Computed values

We ran the RPA on a reaction (on r²SCAN's orbitals) on YSbS4 [P-1, #2] and found that its energy to give off solid S by the RPA is -1.28 eV per S atom.